When the gas-phase dissociative electron attachment e⁻ + VHEt3 → VEt3⁻ (rearranged) + H is calculated with CCSD(T)//ωB97X-D3(BJ) (remark: not checked against measurements; some of this molecule's thresholds have a large triples correction), the thermochemical threshold energy at 0 K is 1.49 eV.

When a Sn atom (in C8H26N4Sn; bonded to 4 N, and to Ge of the surface) of reacted Sn(NMe2)4 (turned into C8H26N4Sn (with H2 from the slab, on Ge)) on Si0.5Ge0.5(100), with OH on each dimer's Si and H on its Ge, on alternate sides of the row (coverage 0.82 per nm²) is calculated with HSE06 ΔSCF on r2SCAN+rVV10 geometries (remark: its lab check passed, but had no case like this; one random arrangement of the alloy; its calibration, in a metal, may not carry over; other products may be lower), the core-level Sn 3d5/2 binding energy (from the vacuum level of the adsorbate-free surface, calibrated to one measured line) is 490.80 eV.

When AlH3 adsorbed on Al-terminated NiAl(100) is calculated with detailed balance with unit sticking on r2SCAN+rVV10//rev-vdW-DF2 (remark: the same calculation in rev-vdW-DF2 missed its lab check on binding energies), the log10 of the desorption rate constant in s⁻¹ (200 °C) is -16.6, the log10 of the desorption rate constant in s⁻¹ (300 °C) is -10.7 and the log10 of the desorption rate constant in s⁻¹ (400 °C) is -6.7.

When an O atom (bonded to 4 In; 2.92 Å from the defect) at interstitial H (charge +1; as a hydroxyl; nearest metals In at 2.5 Å, Ga at 2.6 Å, Zn at 2.6 Å, In at 2.6 Å and In at 2.7 Å) in a-InGaZnO (In:Ga:Zn = 3:1:1) is calculated with HSE06 on r2SCAN geometries (remark: such values missed their lab check; a learned potential made the glass), the quadrupole coupling C_Q of ¹⁷O is 2.25 MHz.

When a shorted capacitor of wurtzite Al0.67Sc0.33N (0001) between Mo(110) electrodes (8 cation planes thick, ordered alloy with zigzag chains of the rarer cation, bcc Mo strained to fit the film, single domain, with Y in place of all the outermost cations at its top interface, polarized away from the top interface) is calculated with spin-polarized r2SCAN+rVV10 on geometries relaxed without spin (remark: the same calculation in HSE06 missed its lab check; carriers spilled into the film in r2SCAN+rVV10, so barriers and fields reflect a pinned band edge, not the interface), the electron barrier (interface that the polarization points away from) is -0.38 eV, the electron barrier (interface that the polarization points toward) is 1.59 eV, the hole barrier (interface that the polarization points away from) is 3.78 eV and the hole barrier (interface that the polarization points toward) is 1.81 eV.

When H_i at the Si3N4/GaN interface for both polarities of GaN (within amorphous Si3N4, 4.7 Å from interface 2, where it meets the (000-1) nitrogen face of GaN, attached to 1 N at charge +1 versus 1 Si at charge -1) is calculated with DFT-HSE06 (remark: one site in one model; shallow levels aren't counted), the stable charge with the Fermi level at the VBM of GaN is 1 e and the stable charge with the Fermi level at the CBM of GaN is -1 e.

When molybdenum at the coincidence interface of copper (111) with silicon-terminated 3C-SiC(111) (substituting at the most open Cu lattice site, areal density one solute per 0.72 nm², 13:9 cell matching, rotation angle 13.9°, SiC in-plane strains of -1.4% and -1.4%) is calculated with DFT-r2SCAN (remark: not checked against measurements; an idealized interface, with no sites tried inside the SiC), the segregation energy from a substitutional site in bulk Cu (negative if bound) is -0.67 eV.

When an O atom (bonded to 3 Hf at 2.01 to 2.21 Å; 2.9 Å from the defect's centre; 2.9 Å into the amorphous HfO2 from the SiO2/HfO2 interface nearest the channel's upper face) at an O vacancy (charge 0; 3.5 Å into the amorphous HfO2 from the SiO2/HfO2 interface nearest the channel's upper face) in a stack of HfO2/SiO2/Si(110) is calculated with r2SCAN ΔSCF on HSE06 geometries (remark: atoms' shifts narrowly missed their lab check; one small model of the interface; not converged with the cell's size), the core-level O 1s binding-energy shift (relative to the same atom without the defect) is -0.16 eV.

We ran DFT-r2SCAN on a Ge dangling bond (backed by two Si and one Ge) near the interface of SiO2 on relaxed Si0.5Ge0.5(001) (0.5 Å into the Si0.5Ge0.5 from interface 2, total charge 0, reaction: Ge-H + H2O → Ge-OH + H2) (remark: one path at one site in one model; the products have a lower arrangement; not checked against measurements) and found that its reverse barrier is 1.07 eV and its reaction energy (final less initial state) is 1.12 eV.

When the gas-phase dissociative ionization e⁻ + Co(vtms)(CO)(NO) → Co(vtms)(NO)⁺ + CO + 2 e⁻ (vtms: vinyltrimethylsilane) is calculated with PBE0-D3(BJ)//ωB97X-D3(BJ) (remark: not checked against measurements; a ground state's spin is unsure), the thermochemical threshold energy at 0 K is 7.89 eV.

We ran DFT-r2SCAN on a defect pair of a substitutional nitrogen impurity at the phosphorus site and a substitutional sulfur impurity at the phosphorus site in cubic indium phosphide (F-43m, cubic) (charge +1, Cs symmetry, local vibrational mode: the highest of 3, mainly a stretch of In-N) and found that its isotope shift of the harmonic wavenumber (¹⁵N in place of ¹⁴N at the defect's N) is -14.6 cm-1.

We ran DFT-r2SCAN on Se_N-doped cubic BN (F-43m) at 1.56% N-site occupancy (1.3×10^21 cm^-3) (periodic dopants in charge state q = 0, undoped lattice parameters from r2SCAN, w/o SOC) (remark: not checked against measurements) and found that its Fermi level above the conduction band edge (undoped host with as many electrons in jellium) is 0.481 eV.

We ran DFT-r2SCAN on a missing Si atom near the SiO2/4H-SiC(1-100) interface (1.9 Å into the 4H-SiC from interface 1, at a site bonded to 4 C, Fermi level at the VBM of 4H-SiC, against Si) (remark: one site in one model; not checked against measurements) and found that its formation energy (charge -1) is 8.40 eV, its formation energy (charge -2) is 10.44 eV, its formation energy (charge -3) is 13.11 eV and its formation energy (charge -4) is 16.38 eV.

When the NbN/Al0.86Sc0.14N/NbN stack in short circuit ((0001)-oriented wurtzite film, Nb-terminated (111) electrodes) (monodomain ordered-alloy ferroelectric (zigzag minority-cation chains) 8 cation layers thick, B1 NbN constrained to its in-plane lattice, abrupt interfaces) is calculated with PBEsol with a finer k-mesh on r2SCAN+rVV10 geometries (remark: the same calculation in HSE06 missed its lab check), the electron barrier (interface that the polarization points away from) is 0.91 eV, the electron barrier (interface that the polarization points toward) is 1.81 eV, the hole barrier (interface that the polarization points away from) is 2.54 eV and the hole barrier (interface that the polarization points toward) is 1.64 eV.

When the reaction Hf(NH3)CpCl* → Hf(NH2)CpCl* + H* on Hf/N-terminated HfN(100) is calculated with optB88-vdW//rev-vdW-DF2 (remark: the same calculation in rev-vdW-DF2 missed its lab check; the barrier may be too low, as DFT didn't follow the whole path), the activation barrier from the adsorbed reactant is 0.74 eV.

When the step along [010] on the (100) surface of Ni (Fm-3m) (unreconstructed, one layer high, from the vicinal (701) surface with terraces 12.1 Å wide) is calculated with RPBE on rescaled PBEsol geometries (remark: such dipoles came out smaller than the few measured ones), the step dipole moment per period (positive if it lowers the work function) is 0.176 D.

We ran r2SCAN+rVV10 on r2SCAN geometries on one impact of a neutral 25 eV F atom on Si(100)-(2×1), with one Cl on each dimer atom (incident along the normal, aimed at a point 0.1 Å from the highest Si atom, on a line that passes 0.75 Å from Cl 1.9 Å above the top and 0.10 Å from Si at the top, slab at 0 K) (remark: not checked against measurements; one trajectory, not a mean) and found that its lasting energy change (of the relaxed slab holding the F and whatever left it, at rest, over the untouched slab and the free projectile) is 1.21 eV.

We ran r2SCAN ΔSCF on a defect pair of a substitutional chlorine impurity at the selenium site and a substitutional indium impurity at the zinc site in zincblende zinc selenide (charge 0, atom: Se with 3 Zn at 2.43 to 2.45 Å and 1 In at 2.72 Å, 2.7 Å from the defect) (remark: such values missed their lab check, which had only other elements) and found that its core-level Se 3d binding-energy shift (relative to the perfect crystal) is -0.25 eV, its initial-state part of the Se 3d shift (relative to the perfect crystal) is -0.16 eV and its final-state (screening) part of the Se 3d shift (relative to the perfect crystal) is -0.09 eV.

We ran ωB97X-D3(BJ) on gaseous Cu(acac)(py) (name: (acetylacetonato)(pyridine)copper) and found that its zero-point energy is 5.571 eV.

We ran LAK on r2SCAN geometries on a Ga atom (bonded to 4 O at 1.82 to 1.89 Å) (the lower in coupling of 2 such) in non-crystalline Ga-Zn oxide of metal composition Ga:Zn = 1:1 (sample 6, generated by quenching, no defect introduced) (remark: such values missed their lab check; a learned potential made the glass) and found that its quadrupole coupling C_Q of ⁷¹Ga is 14.7 MHz.

When the reconstructed C54 TiSi2(001) slab with 15.3 N per nm² adsorbed (surface area of 1.57 nm² per cell) is calculated with rev-vdW-DF2//r2SCAN+rVV10 (remark: a rebuilt layer, which a real surface needn't reach), the work function is 4.59 eV and the change in work function from the unmodified surface is 0.01 eV.

We ran RPBE on rescaled r2SCAN geometries on O at a vacancy trap on the Si sublattice of MoSi2 (molybdenum disilicide) (I4/mmm, tetragonal) (O adjacent to 2 Si and 1 Mo, including the cost of creating the Si vacancy, relative to gas-phase O2 and pure silicon) (remark: not checked against measurements; vacancy energies converge slowly with the cell's size in this crystal) and found that its solution energy (without zero-point energy) is 1.62 eV and its solution energy (with zero-point energy from r2SCAN) is 1.64 eV.

When polar orthorhombic (Pca21) ZrO2 (film orientation (011), biaxial strain +1%, switching mode uniform, path with polar and spacer layers exchanged) is calculated with DFT (LDA) (remark: the same calculation in r2SCAN+rVV10 missed its lab check; real films switch at far lower fields), the intrinsic coercive field from the path's steepest slope (forward) is 11.1 MV/cm and the intrinsic coercive field from the path's steepest slope (backward) is 11.1 MV/cm.

When a substitutional manganese impurity at the lead site in tetragonal lead titanate (P4mm, tetragonal) is calculated with r2SCAN with HSE06 band edges (remark: a further charge may be stable; this method missed its lab check), the highest stable charge is 1 e and the lowest stable charge is 0.00 e.